Q: What does r2SCAN give for W substituting for Zn (site 3 of 8) in ZnS [P3m1] (1 in 24)?
A: The a-axis lattice constant is 3.813 Å, the lattice constant c is 24.96 Å, the average distance from the dopant site to its 4 nearest neighbors is 2.332 Å and the ΔV<sub>atom</sub>/V<sub>atom</sub> is 0.342 %.

Q: What does LDA give for Sc<sub>2</sub>GaAlAs<sub>4</sub> [Amm2, No. 38] (remark: doubtful: it includes the strain energy of another functional's geometry)?
A: The ΔH<sub>f</sub> is -0.52 eV per atom.

Task: estimate the HSE06 result for the (101) surface of AgCu4 [P4/nmm] (10.7 Å film) (remark: doubtful: it includes the strain energy of another functional's geometry).
Answer: γ<sub>surf</sub> 1.30 J/m^2

Q: What does SevenNet-l3i5 (machine-learned potential) give for Ta4NbAu [Amm2]?
A: The ΔH<sub>f</sub> is 0.01 eV per atom.